Relaxed structures from a DFT study of Cu on Al's site at the Al core of the 30° Shockley partial in AlP (F-43m)

They can include metastable forms and reference structures, such as a clean host or a free molecule. Learned potentials proposed many of the starting structures, and made any amorphous part.

The defect in the dipole's cell (Al287CuP288), relaxed in r2SCAN:
576
Lattice="20.7067 -18.9869 0.9243 19.6401 18.9869 -0.847 0 0 15.4947" pbc="T T T"
P 12.067 9.081 -0.353
Al 27.742 9.869 -0.31
P 16.6 5.924 -0.194
P 23.321 5.912 -0.167
Al 18.842 6.703 -0.164
Al 25.548 6.702 -0.22
P 18.816 9.074 -0.181
P 25.519 9.069 -0.23
Al 14.317 9.866 -0.245
Al 21.053 9.858 -0.177
P 14.342 12.245 -0.225
Al 16.593 13.029 -0.154
Al 23.286 13.017 -0.176
P 21.159 2.751 -0.082
Al 23.385 3.542 -0.105
Al 16.668 3.556 -0.126
P 21.054 12.23 -0.146
P 16.657 15.403 -0.072
P 23.308 15.387 -0.104
Al 18.909 16.208 -0.051
Al 14.695 0.403 0.043
Al 21.279 0.38 0.04
P 12.532 -0.445 0.128
P 19.052 -0.404 0.055
Al 19.193 -2.776 0.173
Al 25.939 -2.771 0.232
Al 12.557 -2.82 0.271
P 28.29 -6.711 0.383
Al 10.361 -6.08 0.443
P 10.396 -3.755 0.45
P 30.558 -3.48 0.374
Al 30.533 -5.881 0.468
P 8.101 -6.763 0.566
Al 5.883 -2.797 0.679
Al 32.828 -2.725 0.789
P 5.933 -0.416 0.812
Al 3.776 0.425 0.913
P 39.796 -0.404 1.009
Al 37.575 0.4 1.069
P 4.09 2.776 1.148
P 32.994 -0.364 1.153
Al 6.363 3.552 1.223
P 6.421 5.922 1.326
Al 33.314 3.623 1.409
P 33.354 5.981 1.446
Al 8.678 6.684 1.503
P 9.253 -0.594 1.61
P 11.03 2.714 1.61
P 31.087 2.918 1.57
Al 28.885 6.758 1.598
P 28.87 9.116 1.609
Al 10.934 9.893 1.561
Al 13.269 3.546 1.726
P 13.216 5.918 1.653
P 26.675 5.924 1.708
Al 15.463 6.707 1.729
P 15.448 9.08 1.703
Al 24.404 9.855 1.717
P 24.397 12.224 1.745
P 17.797 2.758 1.832
P 24.511 2.752 1.835
Al 20.033 3.543 1.844
Al 26.727 3.552 1.773
P 19.967 5.913 1.78
Al 22.201 6.699 1.77
P 22.172 9.069 1.756
Al 17.693 9.864 1.754
P 17.707 12.238 1.784
Al 19.948 13.028 1.8
P 29.004 -0.424 1.868
P 20 15.401 1.879
Al 22.238 16.206 1.858
P 15.722 -0.399 2.033
P 22.421 -0.415 1.981
Al 11.358 0.384 1.982
Al 17.946 0.391 1.992
Al 24.64 0.381 1.954
P 18.089 -16.215 2.113
Al 20.327 -15.411 2.077
P 20.326 -3.571 2.117
Al 15.853 -2.769 2.135
Al 22.559 -2.786 2.123
P 20.392 -13.043 2.152
Al 22.636 -12.253 2.17
Al 15.945 -12.231 2.214
P 15.942 -9.866 2.235
P 22.645 -9.883 2.215
Al 18.181 -9.087 2.193
P 18.15 -6.716 2.187
P 24.883 -6.731 2.235
Al 20.392 -5.946 2.2
P 13.633 -3.571 2.229
P 27.09 -3.567 2.204
Al 29.326 -2.745 2.24
Al 31.061 0.644 2.166
Al 24.889 -9.107 2.263
Al 13.677 -5.944 2.263
Al 27.125 -5.942 2.298
Al 9.225 -2.899 2.301
P 29.402 -9.913 2.394
Al 11.469 -9.109 2.367
P 11.454 -6.747 2.403
P 31.663 -6.701 2.435
Al 6.983 -5.983 2.515
Al 33.922 -5.94 2.628
P 6.999 -3.618 2.566
Al 7.242 0.395 2.622
P 33.98 -3.564 2.707
Al 36.251 -2.78 2.797
P 2.744 -0.407 2.86
Al 0.532 0.406 2.91
P 36.461 -0.413 2.988
Al 34.244 0.371 3.08
P 7.544 2.715 3.144
P 34.392 2.759 3.306
Al 32.243 6.751 3.404
Al 9.824 3.461 3.482
Al 30.032 3.678 3.546
P 9.819 5.855 3.467
P 29.997 6.026 3.528
P 12.065 9.079 3.517
Al 12.062 6.69 3.568
Al 25.555 6.709 3.65
P 25.528 9.078 3.643
Al 14.314 9.867 3.629
Al 27.754 9.88 3.563
P 14.406 2.753 3.701
P 27.857 2.753 3.696
Al 16.655 3.543 3.749
P 16.594 5.914 3.679
P 23.328 5.914 3.705
Al 18.838 6.7 3.71
P 18.817 9.073 3.692
Al 21.056 9.862 3.696
P 14.336 12.246 3.65
P 21.066 12.236 3.726
Al 16.587 13.029 3.723
Al 23.301 13.029 3.696
Al 27.959 0.366 3.841
P 21.165 2.751 3.789
Al 23.39 3.543 3.765
P 16.643 15.402 3.81
P 23.357 15.406 3.767
Al 18.892 16.206 3.827
P 19.09 -0.409 3.922
P 25.742 -0.416 3.918
Al 14.539 0.392 3.936
Al 21.307 0.381 3.909
P 21.432 -16.213 4.007
Al 23.683 -15.421 4.017
Al 19.208 -2.782 4.049
P 12.278 -0.41 4.047
Al 16.977 -15.416 4.066
P 23.758 -13.061 4.096
P 17.041 -13.044 4.135
Al 19.279 -12.247 4.102
P 19.28 -9.879 4.125
P 21.501 -6.741 4.15
Al 17.036 -5.933 4.128
P 16.978 -3.562 4.066
P 23.692 -3.58 4.08
Al 25.927 -2.782 4.111
Al 25.997 -12.258 4.178
P 26.016 -9.883 4.218
Al 14.824 -9.089 4.183
Al 21.533 -9.124 4.192
P 14.805 -6.723 4.182
Al 23.738 -5.959 4.168
P 30.569 -3.466 4.237
Al 12.493 -2.776 4.15
P 12.597 -9.883 4.272
Al 28.266 -9.098 4.308
P 28.287 -6.707 4.258
Al 10.308 -5.92 4.325
Al 30.531 -5.872 4.339
P 10.257 -3.513 4.338
P 8.096 -6.741 4.44
Al 5.958 -2.792 4.547
Al 32.862 -2.755 4.648
P 6.225 -0.418 4.638
Al 3.959 0.396 4.761
Al 31.124 0.639 4.769
P 39.749 -0.407 4.899
Al 37.538 0.403 4.96
P 4.12 2.761 5.019
P 33.195 -0.428 5.051
Al 6.381 3.542 5.079
P 6.429 5.915 5.187
Al 33.342 3.63 5.268
P 33.365 5.986 5.322
Al 8.681 6.684 5.369
Al 10.936 9.896 5.43
P 10.985 2.684 5.51
P 31.136 2.895 5.459
P 13.203 5.899 5.529
Al 28.883 6.763 5.48
P 28.871 9.119 5.488
Al 13.245 3.521 5.609
Al 26.725 3.552 5.618
P 26.674 5.925 5.58
Al 15.454 6.696 5.601
Al 22.202 6.698 5.64
P 15.445 9.071 5.574
P 22.171 9.068 5.628
Al 17.691 9.859 5.625
Al 24.402 9.851 5.589
P 24.392 12.219 5.622
P 17.802 2.76 5.7
P 24.509 2.751 5.707
Al 20.036 3.544 5.713
P 19.968 5.914 5.652
P 17.71 12.233 5.654
Al 19.95 13.027 5.669
P 20.006 15.401 5.744
Al 22.243 16.211 5.717
P 15.739 -0.405 5.842
P 29.189 -0.362 5.777
Al 17.956 0.392 5.831
Al 24.628 0.379 5.84
P 22.413 -0.418 5.868
P 18.081 -16.213 5.987
Al 20.319 -15.406 5.951
P 20.396 -13.045 6.022
Al 22.641 -12.243 6.027
P 20.321 -3.577 5.998
Al 15.855 -2.775 5.992
Al 22.552 -2.792 6.002
Al 15.954 -12.224 6.089
P 15.929 -9.862 6.11
P 22.607 -9.916 6.137
Al 18.168 -9.087 6.076
P 18.142 -6.713 6.063
P 24.874 -6.738 6.119
Al 13.683 -5.951 6.121
Al 20.394 -5.965 6.111
P 13.636 -3.58 6.061
P 27.112 -3.553 6.073
Al 29.352 -2.712 6.106
Al 11.236 0.374 6.066
Al 11.472 -9.112 6.211
Al 24.836 -9.126 6.153
P 11.457 -6.753 6.209
Al 27.117 -5.937 6.172
P 29.409 -9.913 6.259
P 31.663 -6.697 6.305
Al 6.978 -5.992 6.4
Al 9.197 -2.894 6.402
Al 33.922 -5.942 6.508
P 6.976 -3.632 6.479
P 33.975 -3.565 6.599
Al 36.243 -2.775 6.681
P 2.772 -0.399 6.666
Al 0.555 0.412 6.742
Al 7.117 0.418 6.711
P 36.44 -0.404 6.903
Al 34.235 0.432 6.993
P 7.504 2.752 7.041
P 9.205 -0.585 7.081
P 34.411 2.798 7.188
P 9.811 5.869 7.343
Al 32.243 6.764 7.272
Al 9.8 3.481 7.37
Al 30.012 3.634 7.389
P 30.008 5.993 7.397
Al 12.058 6.694 7.441
P 12.066 9.081 7.388
Al 27.743 9.869 7.437
Al 25.549 6.701 7.521
P 25.52 9.069 7.517
Al 14.318 9.862 7.502
P 14.345 12.24 7.522
P 14.43 2.758 7.57
P 27.832 2.779 7.566
Al 23.386 3.543 7.635
Al 16.667 3.555 7.618
P 16.6 5.923 7.552
P 23.322 5.912 7.578
Al 18.841 6.703 7.582
P 18.815 9.074 7.566
Al 21.053 9.859 7.569
P 21.055 12.23 7.601
Al 16.595 13.026 7.594
Al 23.286 13.018 7.57
P 23.308 15.388 7.643
Al 28.002 0.418 7.666
P 21.16 2.752 7.663
P 16.661 15.4 7.677
Al 18.913 16.209 7.698
P 19.052 -0.4 7.799
P 25.788 -0.409 7.777
Al 14.695 0.402 7.789
Al 21.281 0.382 7.783
P 21.442 -16.207 7.872
Al 17.003 -15.391 7.944
Al 23.691 -15.406 7.884
P 19.35 -9.82 7.945
P 16.961 -3.555 7.943
Al 19.194 -2.771 7.915
P 12.531 -0.445 7.875
P 17.07 -13.02 8.006
P 23.758 -13.046 7.968
Al 26.002 -12.264 8.045
Al 19.309 -12.179 7.954
Cu 21.544 -9.086 8.016
P 21.478 -6.775 8.044
Al 23.698 -5.978 8.043
Al 17.029 -5.929 8
P 23.7 -3.583 7.951
Al 12.558 -2.821 8.018
Al 25.935 -2.782 7.974
P 26.035 -9.89 8.079
Al 14.827 -9.083 8.062
P 14.791 -6.713 8.062
P 28.29 -6.71 8.126
P 30.556 -3.475 8.115
P 12.587 -9.858 8.151
Al 28.275 -9.102 8.174
Al 10.362 -6.08 8.191
Al 30.531 -5.879 8.211
P 10.396 -3.755 8.197
P 8.102 -6.763 8.314
Al 5.883 -2.795 8.426
Al 32.83 -2.753 8.526
P 5.932 -0.413 8.559
Al 3.775 0.431 8.664
P 39.812 -0.404 8.764
Al 37.6 0.41 8.821
P 33.045 -0.381 8.896
P 4.089 2.782 8.903
Al 6.363 3.555 8.971
Al 33.352 3.64 9.147
P 6.421 5.923 9.075
P 33.369 5.994 9.19
P 31.113 2.938 9.34
Al 8.678 6.685 9.251
Al 28.884 6.764 9.34
Al 10.939 9.892 9.304
P 9.253 -0.594 9.357
P 11.03 2.714 9.357
P 13.215 5.918 9.399
P 28.872 9.12 9.359
Al 13.269 3.547 9.472
Al 26.72 3.561 9.507
P 19.966 5.915 9.526
P 26.674 5.931 9.454
Al 15.463 6.705 9.476
Al 22.199 6.701 9.514
P 15.448 9.079 9.451
P 22.171 9.071 9.502
Al 17.693 9.863 9.501
Al 24.403 9.856 9.461
P 17.709 12.236 9.532
P 24.397 12.225 9.491
Al 19.95 13.027 9.548
P 17.796 2.761 9.577
P 24.508 2.756 9.579
Al 20.031 3.545 9.588
P 20.002 15.4 9.628
Al 22.239 16.207 9.607
P 22.425 -0.408 9.724
P 29.049 -0.408 9.671
Al 11.359 0.385 9.729
Al 17.943 0.394 9.735
Al 24.643 0.387 9.692
Al 31.11 0.651 9.727
Al 20.339 -15.381 9.818
P 15.72 -0.398 9.78
P 18.106 -16.203 9.859
P 20.411 -13.012 9.884
Al 22.653 -12.185 9.897
P 22.682 -9.834 9.891
Al 18.229 -9.072 9.886
P 18.156 -6.701 9.935
Al 20.396 -5.912 9.916
P 27.102 -3.556 9.95
P 20.321 -3.539 9.869
Al 15.855 -2.769 9.882
Al 22.559 -2.779 9.861
Al 15.965 -12.216 9.95
P 15.972 -9.853 9.977
Al 24.897 -9.112 10.019
P 24.897 -6.728 9.979
Al 13.68 -5.944 10.011
Al 27.13 -5.936 10.04
P 13.634 -3.571 9.977
Al 9.226 -2.898 10.048
Al 29.344 -2.757 9.996
P 29.41 -9.912 10.136
Al 11.474 -9.107 10.117
P 11.456 -6.746 10.152
P 31.667 -6.701 10.177
Al 6.983 -5.98 10.261
P 6.998 -3.615 10.313
Al 33.926 -5.946 10.374
Al 7.243 0.397 10.369
P 33.984 -3.567 10.452
Al 36.256 -2.785 10.543
P 2.747 -0.405 10.611
P 36.471 -0.413 10.736
Al 0.538 0.416 10.661
Al 34.276 0.399 10.816
P 7.545 2.716 10.893
P 34.414 2.776 11.051
Al 32.252 6.757 11.147
Al 9.825 3.461 11.23
P 9.82 5.856 11.215
Al 30.002 3.7 11.288
P 30 6.038 11.273
Al 12.063 6.69 11.315
P 12.067 9.079 11.265
Al 27.752 9.885 11.308
P 14.406 2.754 11.448
P 27.837 2.775 11.444
P 16.594 5.915 11.427
Al 25.551 6.715 11.394
P 18.817 9.073 11.44
P 25.526 9.083 11.389
Al 14.315 9.867 11.377
Al 21.055 9.862 11.443
P 14.337 12.247 11.399
Al 23.301 13.029 11.443
P 21.161 2.756 11.534
Al 16.655 3.543 11.497
Al 23.383 3.548 11.508
P 23.325 5.918 11.45
Al 18.838 6.7 11.457
P 21.066 12.236 11.474
Al 16.588 13.028 11.471
P 23.357 15.406 11.514
Al 21.302 0.387 11.649
Al 27.932 0.399 11.599
P 16.644 15.402 11.558
Al 18.894 16.206 11.575
P 19.083 -0.396 11.67
P 25.736 -0.411 11.662
Al 14.539 0.393 11.683
P 21.433 -16.2 11.751
Al 17.003 -15.4 11.81
Al 23.682 -15.398 11.766
P 23.752 -13.031 11.845
Al 19.296 -12.227 11.828
Al 21.572 -9.087 11.826
P 16.978 -3.561 11.816
P 23.7 -3.566 11.822
Al 19.202 -2.765 11.794
P 12.278 -0.409 11.795
P 17.056 -13.029 11.878
Al 26.001 -12.255 11.928
P 19.314 -9.859 11.851
Al 14.848 -9.088 11.925
P 14.809 -6.722 11.932
P 21.512 -6.71 11.871
Al 17.039 -5.933 11.869
Al 23.752 -5.942 11.894
Al 12.494 -2.775 11.897
Al 25.935 -2.778 11.855
P 12.613 -9.878 12.02
P 26.055 -9.882 11.962
P 28.297 -6.704 12.001
P 30.57 -3.478 11.992
Al 28.292 -9.096 12.056
Al 10.308 -5.918 12.072
Al 30.54 -5.884 12.087
P 10.258 -3.511 12.086
P 8.095 -6.737 12.187
Al 5.958 -2.791 12.294
Al 32.854 -2.771 12.388
P 6.225 -0.416 12.386
Al 3.959 0.4 12.509
P 39.747 -0.404 12.645
P 33.15 -0.415 12.746
Al 37.538 0.408 12.712
Al 31.087 0.652 12.699
P 4.119 2.767 12.764
Al 6.383 3.542 12.828
P 6.431 5.915 12.938
Al 33.357 3.635 13.013
P 33.365 5.989 13.068
Al 8.684 6.684 13.119
P 31.127 2.922 13.189
Al 28.878 6.772 13.226
P 28.871 9.126 13.231
Al 10.944 9.893 13.182
P 10.986 2.684 13.258
P 13.204 5.9 13.277
P 26.668 5.936 13.325
Al 15.455 6.696 13.35
P 15.444 9.072 13.323
Al 24.401 9.852 13.337
Al 13.246 3.522 13.357
Al 26.707 3.568 13.373
P 19.968 5.914 13.4
Al 22.201 6.699 13.389
P 22.17 9.068 13.376
Al 17.691 9.859 13.374
P 17.709 12.234 13.403
P 24.392 12.219 13.37
Al 19.95 13.027 13.417
P 29.146 -0.374 13.523
P 17.801 2.762 13.45
P 24.497 2.757 13.451
Al 20.036 3.544 13.462
P 20.006 15.4 13.491
Al 22.244 16.21 13.464
P 15.738 -0.404 13.591
P 22.4 -0.413 13.608
Al 17.954 0.396 13.582
Al 24.61 0.387 13.582
P 18.084 -16.208 13.738
Al 20.324 -15.4 13.698
P 20.323 -3.562 13.742
Al 15.854 -2.774 13.739
Al 22.556 -2.782 13.741
P 20.392 -13.032 13.769
Al 15.959 -12.225 13.83
Al 22.636 -12.235 13.782
P 22.655 -9.866 13.814
Al 18.197 -9.083 13.797
P 18.153 -6.712 13.812
Al 20.392 -5.936 13.803
P 13.635 -3.579 13.809
P 27.115 -3.544 13.823
Al 11.237 0.375 13.814
P 15.955 -9.86 13.86
Al 24.902 -9.096 13.876
P 24.898 -6.717 13.85
Al 13.683 -5.95 13.868
Al 27.141 -5.928 13.916
Al 29.36 -2.733 13.867
P 29.417 -9.914 14.014
Al 11.476 -9.111 13.955
P 11.458 -6.752 13.956
P 31.666 -6.701 14.056
Al 6.978 -5.991 14.148
Al 9.197 -2.893 14.149
P 6.976 -3.631 14.226
Al 33.921 -5.935 14.255
P 33.967 -3.553 14.347
Al 36.239 -2.774 14.426
P 2.77 -0.4 14.411
Al 0.553 0.409 14.489
Al 7.119 0.417 14.459
P 36.402 -0.4 14.635
P 9.207 -0.585 14.829
Al 34.186 0.429 14.757
P 7.506 2.751 14.789
P 34.392 2.793 14.938
Al 32.239 6.762 15.024
Al 9.801 3.48 15.118
P 9.813 5.869 15.092
P 30.002 5.999 15.136
Al 29.995 3.642 15.152
Al 12.06 6.694 15.19
P 14.431 2.758 15.319
P 27.817 2.782 15.305
Al 27.962 0.422 15.426
P 25.757 -0.405 15.511
P 21.439 -16.208 15.619
Al 23.689 -15.41 15.628
Al 16.987 -15.408 15.693
P 23.753 -13.041 15.716
Al 19.284 -12.244 15.718
P 19.295 -9.874 15.742
Al 17.029 -5.931 15.748
P 16.961 -3.558 15.69
P 23.703 -3.567 15.696
P 17.046 -13.037 15.758
Al 26.005 -12.267 15.793
P 26.032 -9.889 15.827
Al 14.826 -9.084 15.805
Al 21.537 -9.094 15.759
P 14.792 -6.714 15.808
P 21.513 -6.72 15.753
Al 23.754 -5.942 15.775
P 12.587 -9.859 15.894
Al 28.279 -9.101 15.925
